Calculated properties

DFT (PBEsol) gives the step edge parallel to [010] between (100) terraces of Cu (Fm3̄m) (unreconstructed, one layer high, from the vicinal (501) surface with terraces 8.9 Å wide, for the Cu atom with 11 neighbours within 3.03 Å) a z − z_bulk (z along the outward normal of the vicinal surface) of 0.04 Å, a mean bond strain with respect to the bulk crystal of -0.3 % and an occupied d-band center relative to the Fermi level of -2.82 eV. DFT (PBEsol) predicts that the step along [010] on the Al-ended (100) surface of NiAl (Pm-3m) (unreconstructed, one layer high, from the vicinal (501) surface with terraces 14.3 Å wide, lowest-energy edge termination in PBEsol at midway chemical potentials, whose least coordinated atom is Al with 8 neighbours, with 0.5 fewer Al atoms per period than the crystal and its terraces would have, mean over the Al atoms with 9 neighbours within 2.98 Å) has a z − z_bulk (z along the outward normal of the vicinal surface) of -0.04 Å and a mean bond strain with respect to the bulk crystal of -1.0 %. DFT (PBEsol) predicts that the step along [011] on the Al-terminated (100) surface of RuAl (Pm3̄m) (unreconstructed, one layer high, from the vicinal (5 -1 1) surface with terraces 10.5 Å wide, second lowest-energy edge termination in PBEsol at midway chemical potentials, whose least coordinated atom is Al with 4 neighbours, with 1 more Al atom per period than the crystal and its terraces would have, mean over the Al atoms with 9 neighbours within 3.09 Å) has a z − z_bulk (z along the outward normal of the vicinal surface) of -0.16 Å and a mean bond strain with respect to the bulk crystal of -2.0 %. DFT (PBEsol) predicts that the A step (close-packed, with a square microfacet) on the (111) surface of Al (Fm-3m) (unreconstructed, one layer high, from the vicinal (223) surface with terraces 11.5 Å wide, mean over the Al atoms with 9 neighbours within 3.41 Å) has a z − z_bulk (z along the outward normal of the vicinal surface) of 0.02 Å and a mean bond strain with respect to the bulk crystal of -0.4 %. DFT (PBEsol) predicts that the close-packed A-type step (square microfacet) on the N-terminated (111) surface of TiN (Fm3̄m) (unreconstructed, one layer high, from the vicinal (223) surface with terraces 12.0 Å wide, lowest-energy edge termination in PBEsol at midway chemical potentials, whose least coordinated atom is N with 3 neighbours, with 0.33 fewer N atoms per period than the crystal and its terraces would have, mean over the N atoms with 3 neighbours within 2.53 Å) has a z − z_bulk (z along the outward normal of the vicinal surface) of -0.20 Å and a mean bond strain with respect to the bulk crystal of -9.7 %. DFT (PBEsol) gives the step edge parallel to [011] between (100) terraces of Rh (Fm3̄m) (unreconstructed, one layer high, from the vicinal (7 -1 1) surface with terraces 9.3 Å wide, for the Rh atom with 10 neighbours within 3.20 Å) a z − z_bulk (z along the outward normal of the vicinal surface) of 0.05 Å, a mean bond strain with respect to the bulk crystal of -0.3 % and an occupied d-band center relative to the Fermi level of -2.73 eV. DFT (r2SCAN) gives the (110) surface of SiC (F-43m) (18.5 Å slab, relaxed in the 1×1 cell, cut between atomic planes 1.54 Å apart, with Si and C outermost on both sides, for the Si atom 1.47 Å below the outermost atom) an outward displacement from the ideal bulk position of 0.06 Å, a lateral atomic relaxation from the bulk-truncated position of 0.00 Å, a Bader charge of 2.76 e and a closest Si-C contact of 1.849 Å. DFT (r2SCAN) predicts that the (101̄0) AlN surface (P6₃mc) (wurtzite structure, 18.8 Å slab, relaxed in the 1×1 cell, cut between atomic planes 1.79 Å apart, with Al and N outermost on both sides, for the Al atom 0.26 Å below the outermost atom) has an outward displacement from the ideal bulk position of -0.31 Å, a lateral atomic relaxation from the bulk-truncated position of 0.87 Å, a Bader charge of 2.36 e and a closest Al-N contact of 1.748 Å. DFT (r2SCAN) predicts that the (111) C surface (Fd3̄m) (18.5 Å slab, relaxed in the 1×1 cell, cut between atomic planes 1.54 Å apart, for the C atom 0.36 Å below the outermost atom) has an outward displacement from the ideal bulk position of 0.09 Å, a lateral atomic relaxation from the bulk-truncated position of 0.00 Å, a Bader charge of 0.03 e, a shortest C-C interatomic distance of 1.496 Å and a magnetic moment on the atom of 0.05 μ_B. DFT (PBEsol) predicts that the step edge parallel to [11̄1] between (110) terraces of Ta (Im3̄m) (unreconstructed, one layer high, from the vicinal (6 5 -1) surface with terraces 14.7 Å wide, for the Ta atom with 8 neighbours within 3.41 Å) has a z − z_bulk (z along the outward normal of the vicinal surface) of -0.20 Å, a mean bond strain with respect to the bulk crystal of -3.0 % and an occupied d-band center relative to the Fermi level of -1.51 eV. DFT (r2SCAN) predicts that the (100) NbAl₃ surface (I4/mmm) (D022 structure, 15.3 Å slab, relaxed in the 1×1 cell, cut between atomic planes 1.92 Å apart, with Nb and Al outermost on both sides, for the Al atom 1.89 Å below the outermost atom) has an outward displacement from the ideal bulk position of 0.03 Å, a lateral atomic relaxation from the bulk-truncated position of 0.00 Å, a Bader charge of 0.22 e and a shortest Al-Al interatomic distance of 2.689 Å. DFT (PBEsol) gives the open [112̄] step on the (111) surface of Al₃Sc (L12 structure, unreconstructed, one layer high, from the vicinal (132) surface with terraces 5.8 Å wide, second lowest-energy edge termination in PBEsol at midway chemical potentials, whose least coordinated atom is Al with 6 neighbours, with 0.33 fewer Sc atoms per period than the crystal and its terraces would have, mean over the Al atoms with 6 neighbours within 3.46 Å) a z − z_bulk (z along the outward normal of the vicinal surface) of -0.04 Å and a mean bond strain with respect to the bulk crystal of -2.0 %. DFT (PBEsol) gives the close-packed A-step edge (square microfacet) on the (111) face of NiSi₂ (fluorite structure, unreconstructed, terrace ending in a whole Si-Ni-Si layer, one layer high, from the vicinal (112) surface with terraces 8.8 Å wide, lowest-energy edge termination in PBEsol at midway chemical potentials, whose least coordinated atom is Si with 5 neighbours, stoichiometric, for the Si atom with 6 neighbours within 2.80 Å) a z − z_bulk (z along the outward normal of the vicinal surface) of -0.10 Å and a mean bond strain with respect to the bulk crystal of -1.6 %. DFT (PBEsol) predicts that a kink in the step along [1-11] on the (110) surface of Mo (Im-3m) (unreconstructed, from the vicinal (13 11 -4) surface with kinks 9.0 Å apart and terraces 9.2 Å wide, mean over the Mo atoms with 8 neighbours within 3.25 Å) has a z − z_bulk (z along the outward normal of the vicinal surface) of -0.20 Å, a mean bond strain with respect to the bulk crystal of -2.9 % and an occupied d-band center relative to the Fermi level of -2.22 eV. DFT (r2SCAN) predicts that the (110) MgF₂ surface (P4₂/mnm) (rutile-type structure, 16.3 Å slab, relaxed in the 1×1 cell, cut between atomic planes 0.69 Å apart, with F outermost on both sides, for the outermost F atom) has an outward displacement from the ideal bulk position of 0.02 Å, a lateral atomic relaxation from the bulk-truncated position of 0.00 Å, a Bader charge of -0.85 e and a closest F-Mg contact of 1.891 Å. DFT (r2SCAN) predicts that the (101) MoSi₂ surface (I4/mmm) (C11b structure, 17.8 Å slab, relaxed in the 1×1 cell, cut between atomic planes 0.98 Å apart, with Si outermost on both sides, for the outermost Si atom) has an outward displacement from the ideal bulk position of -0.17 Å, a lateral atomic relaxation from the bulk-truncated position of 0.10 Å, a Bader charge of -0.13 e and a shortest Si-Si interatomic distance of 2.503 Å. DFT (PBEsol) predicts that the step edge parallel to [1̄21̄0] between (101̄0) terraces of Ru (P6₃/mmc) (unreconstructed, terrace ending in a close pair of planes, one layer high, from the vicinal (40-41) surface with terraces 16.9 Å wide, lowest-energy edge termination in PBEsol, whose least coordinated atom is Ru with 8 neighbours, mean over the Ru atoms with 8 neighbours within 3.15 Å) has a z − z_bulk (z along the outward normal of the vicinal surface) of -0.11 Å, a mean bond strain with respect to the bulk crystal of -1.5 % and an occupied d-band center relative to the Fermi level of -2.66 eV. DFT (PBEsol) predicts that the step edge parallel to [11̄1] between (110) terraces of WSi₂ (C11b structure, unreconstructed, one layer high, from the vicinal (3 2 -1) surface with terraces 9.8 Å wide, lowest-energy edge termination in PBEsol at midway chemical potentials, whose least coordinated atom is Si with 5 neighbours, stoichiometric, for the W atom with 8 neighbours within 3.13 Å) has a z − z_bulk (z along the outward normal of the vicinal surface) of -0.15 Å, a mean bond strain with respect to the bulk crystal of -1.5 % and an occupied d-band center relative to the Fermi level of -2.41 eV. DFT (PBEsol) predicts that the step along [001] on the (110) surface of W (Im-3m) (unreconstructed, one layer high, from the vicinal (750) surface with terraces 13.4 Å wide, for the W atom with 11 neighbours within 3.28 Å) has a z − z_bulk (z along the outward normal of the vicinal surface) of 0.00 Å, a mean bond strain with respect to the bulk crystal of -0.2 % and an occupied d-band center relative to the Fermi level of -2.40 eV. DFT (PBEsol) predicts that the step along [001] on the (110) surface of Ag (Fm-3m) (unreconstructed, one layer high, from the vicinal (650) surface with terraces 15.8 Å wide, for the Ag atom with 9 neighbours within 3.44 Å) has a z − z_bulk (z along the outward normal of the vicinal surface) of -0.01 Å, a mean bond strain with respect to the bulk crystal of -0.6 % and an occupied d-band center relative to the Fermi level of -4.15 eV. DFT (r2SCAN) gives the (100) TiO₂ surface (P4₂/mnm) (rutile-type structure, 18.4 Å slab, relaxed in the 1×1 cell, cut between atomic planes 0.50 Å apart, with O outermost on both sides, for the O atom 2.35 Å below the outermost atom) an outward displacement from the ideal bulk position of -0.01 Å, a lateral atomic relaxation from the bulk-truncated position of 0.09 Å, a Bader charge of -1.18 e and a closest O-Ti contact of 1.828 Å. DFT (PBEsol) predicts that the open step along [11-2] on the (111) surface of CoSi2 (fluorite structure, unreconstructed, terrace ending in a whole Si-Co-Si layer, one layer high, from the vicinal (132) surface with terraces 7.5 Å wide, second lowest-energy edge termination in PBEsol at midway chemical potentials, whose least coordinated atom is Si with 5 neighbours, stoichiometric, for the Si atom with 9 neighbours within 2.76 Å) has a z − z_bulk (z along the outward normal of the vicinal surface) of 0.00 Å and a mean bond strain with respect to the bulk crystal of -0.4 %. DFT (r2SCAN) gives the (0001) surface of Pd2Al3 (P-3m1) (D513 structure, 15.5 Å slab, relaxed in the 1×1 cell, cut between atomic planes 1.50 Å apart, with Al outermost on both sides, for the Pd atom 0.87 Å below the outermost atom) an outward displacement from the ideal bulk position of 0.05 Å, a lateral atomic relaxation from the bulk-truncated position of 0.00 Å, a Bader charge of -2.32 e and a closest Pd-Al contact of 2.551 Å. DFT (r2SCAN) gives the (110) GaSb surface (F4̄3m) (19.5 Å slab, relaxed in the 1×1 cell, cut between atomic planes 2.17 Å apart, with Ga and Sb outermost on both sides, for the Ga atom 0.77 Å below the outermost atom) an outward displacement from the ideal bulk position of -0.51 Å, a lateral atomic relaxation from the bulk-truncated position of 0.45 Å, a Bader charge of 0.32 e and a closest Ga-Sb contact of 2.621 Å. DFT (r2SCAN) gives the (001) surface of Ga2O3 (C2/m) (β-gallia-type structure, axes b < c < a, β = 104°, 17.0 Å slab, relaxed in the 1×1 cell, cut between atomic planes 0.71 Å apart, with O outermost on both sides, for the Ga atom 0.95 Å below the outermost atom) (remark: may depend on the slab's thickness) an outward displacement from the ideal bulk position of 0.25 Å, a lateral atomic relaxation from the bulk-truncated position of 0.02 Å, a Bader charge of 1.90 e and a closest Ga-O contact of 1.807 Å. DFT (r2SCAN) gives the (001) TaAl₃ surface (I4/mmm) (D022 structure, 17.0 Å slab, relaxed in the 1×1 cell, cut between atomic planes 2.12 Å apart, with Al outermost on one side and Ta and Al on the other, on the side cut with Ta and Al outermost, for the Al atom 2.36 Å below the outermost atom) an outward displacement from the ideal bulk position of 0.03 Å, a lateral atomic relaxation from the bulk-truncated position of 0.00 Å, a Bader charge of 0.58 e and a shortest Al-Al interatomic distance of 2.71 Å. DFT (r2SCAN) predicts that the (100) NaCl surface (Fm3̄m) (16.8 Å slab, relaxed in the 1×1 cell, cut between atomic planes 2.80 Å apart, with Na and Cl outermost on both sides, for the outermost Cl atom) has an outward displacement from the ideal bulk position of 0.05 Å, a lateral atomic relaxation from the bulk-truncated position of 0.00 Å, a Bader charge of -0.88 e and a closest Cl-Na contact of 2.8 Å. DFT (r2SCAN) predicts that the (0001) surface of SiO2 (P3121) (α-quartz structure, 16.2 Å slab, relaxed in the 1×1 cell, cut between atomic planes 0.54 Å apart, with O outermost on both sides, for the Si atom 0.64 Å below the outermost atom) (remark: may depend on the slab's thickness; the slab may have begun to change phase, so it may depend on the thickness) has an outward displacement from the ideal bulk position of -0.99 Å, a lateral atomic relaxation from the bulk-truncated position of 2.54 Å, a Bader charge of 3.25 e and a closest Si-O contact of 1.604 Å.